## YCBr (C2/m), r2SCAN structure, axes b < a < c
r2SCAN+SOC + Boltzmann transport with a constant mean free path results
remark: not checked against measurements; without dispersion, so weakly bound layers or chains may lie too far apart
transverse orbital magnetoresistance Δρ/ρ (averaged over three axes, with field times mean free path at 100 T nm): 0.76 %
transverse orbital magnetoresistance Δρ/ρ (averaged over three axes, with field times mean free path at 1000 T nm): 39 %
longitudinal orbital magnetoresistance Δρ/ρ (averaged over three axes, with field times mean free path at 100 T nm): 0.49 %
longitudinal orbital magnetoresistance Δρ/ρ (averaged over three axes, with field times mean free path at 1000 T nm): 19 %

## CuHfSiAs (P4/nmm), r2SCAN structure
r2SCAN + Boltzmann transport with a constant mean free path results
remark: not checked against measurements
transverse orbital magnetoresistance Δρ/ρ (averaged over three axes, with field times mean free path at 100 T nm): 2.5 %
transverse orbital magnetoresistance Δρ/ρ (averaged over three axes, with field times mean free path at 1000 T nm): 98 %
longitudinal orbital magnetoresistance Δρ/ρ (averaged over three axes, with field times mean free path at 100 T nm): 1.5 %
longitudinal orbital magnetoresistance Δρ/ρ (averaged over three axes, with field times mean free path at 1000 T nm): 46 %

## vulcanite cupric telluride, r2SCAN structure, axes a < b < c
HSE06 + Boltzmann transport with a constant mean free path results
remark: not checked against measurements; without dispersion, so weakly bound layers or chains may lie too far apart; the lattice has imaginary phonons at 295 K in one or more functionals
transverse orbital magnetoresistance Δρ/ρ (averaged over three axes, with field times mean free path at 100 T nm): 1.0 %
transverse orbital magnetoresistance Δρ/ρ (averaged over three axes, with field times mean free path at 1000 T nm): 33 %
longitudinal orbital magnetoresistance Δρ/ρ (averaged over three axes, with field times mean free path at 100 T nm): 1.2 %
longitudinal orbital magnetoresistance Δρ/ρ (averaged over three axes, with field times mean free path at 1000 T nm): 20 %

## Ni2In-type AlZr<sub>2</sub>, r2SCAN structure
r2SCAN+SOC + Boltzmann transport with a constant mean free path results
remark: not checked against measurements
transverse orbital magnetoresistance Δρ/ρ (averaged over three axes, with field times mean free path at 100 T nm): 1.0 %
transverse orbital magnetoresistance Δρ/ρ (averaged over three axes, with field times mean free path at 1000 T nm): 32 %
longitudinal orbital magnetoresistance Δρ/ρ (averaged over three axes, with field times mean free path at 100 T nm): 0.27 %
longitudinal orbital magnetoresistance Δρ/ρ (averaged over three axes, with field times mean free path at 1000 T nm): 8.3 %

## Li2AgSn (Fm-3m), r2SCAN structure
r2SCAN + Boltzmann transport with a constant mean free path results
remark: not checked against measurements; the lattice has imaginary phonons at 295 K in one or more functionals
transverse orbital magnetoresistance Δρ/ρ (averaged over three axes, with field times mean free path at 100 T nm): 0.62 %
transverse orbital magnetoresistance Δρ/ρ (averaged over three axes, with field times mean free path at 1000 T nm): 29 %
longitudinal orbital magnetoresistance Δρ/ρ (averaged over three axes, with field times mean free path at 100 T nm): 0.30 %
longitudinal orbital magnetoresistance Δρ/ρ (averaged over three axes, with field times mean free path at 1000 T nm): 13 %

## 1T-cobalt ditelluride, r2SCAN structure
r2SCAN + Boltzmann transport with a constant mean free path results
remark: not checked against measurements; without dispersion, so weakly bound layers or chains may lie too far apart
transverse orbital magnetoresistance Δρ/ρ (averaged over three axes, with field times mean free path at 100 T nm): 0.30 %
transverse orbital magnetoresistance Δρ/ρ (averaged over three axes, with field times mean free path at 1000 T nm): 15 %
longitudinal orbital magnetoresistance Δρ/ρ (averaged over three axes, with field times mean free path at 100 T nm): 0.24 %
longitudinal orbital magnetoresistance Δρ/ρ (averaged over three axes, with field times mean free path at 1000 T nm): 12 %

## In<sub>2</sub>PdLa (Cmcm), r2SCAN structure, axes a < c < b
r2SCAN + Boltzmann transport with a constant mean free path results
remark: not checked against measurements
transverse orbital magnetoresistance Δρ/ρ (averaged over three axes, with field times mean free path at 100 T nm): 1.7 %
transverse orbital magnetoresistance Δρ/ρ (averaged over three axes, with field times mean free path at 1000 T nm): 40 %
longitudinal orbital magnetoresistance Δρ/ρ (averaged over three axes, with field times mean free path at 100 T nm): 0.85 %
longitudinal orbital magnetoresistance Δρ/ρ (averaged over three axes, with field times mean free path at 1000 T nm): 17 %

## Hg<sub>3</sub>Sr (P6<sub>3</sub>/mmc), r2SCAN structure
HSE06 + Boltzmann transport with a constant mean free path results
remark: not checked against measurements
transverse orbital magnetoresistance Δρ/ρ (averaged over three axes, with field times mean free path at 100 T nm): 5.1 %
transverse orbital magnetoresistance Δρ/ρ (averaged over three axes, with field times mean free path at 1000 T nm): 85 %
longitudinal orbital magnetoresistance Δρ/ρ (averaged over three axes, with field times mean free path at 100 T nm): 2.8 %
longitudinal orbital magnetoresistance Δρ/ρ (averaged over three axes, with field times mean free path at 1000 T nm): 38 %